At the r2SCAN meta-GGA level, orthorhombic FeTaAs in No. 62 shows a unit-cell parameter a of 6.256 Å, a unit cell dimension b of 3.724 Å and a unit cell dimension c of 7.038 Å.

At the DFT (PBEsol) level, FrMnBr3 in P63/mmc (remark: not the ground state; doubtful) shows a hole eff. mass (directional harmonic avg.) of 1.140 m₀.

According to r²SCAN+D3(BJ)-ATM, Br_O (6-fold site) in T′-CuLa₂O₄ in No. 139 (1/20 substitution) has a DOS within ~0.4 eV of EF of 0.097 states/eV per atom.

According to r2SCAN meta-GGA, an orthorhombic Al₃Zr₂(100) slab in No. 43 (4.8-Å-thick slab) has a vacuum work function of 3.9 eV.